First-principles data

Formula	Space group	Method	Remark	Result
monoclinic Pt1 S4 Ti1	P2/m, monoclinic	PBE	doubtful: the gap is so narrow that the bands may be inverted	hole effective mass (harmonic mean over directions) 0.420 m_0
rhombohedral Bi1 Na1 Te2	R-3m, rhombohedral	r2SCAN	-	atomic volume 33.0 Å³/atom